First-principles data

At the r2SCAN level, BaSrInRh$_3$O$_8$ (R3m) (remark: doubtful: the cell and its end members may not have kept one structure) shows a formation energy referenced to the R3m phases of Sr$_2$InRh$_3$O$_8$ and Ba$_2$InRh$_3$O$_8$ of 10.62 meV atom⁻¹.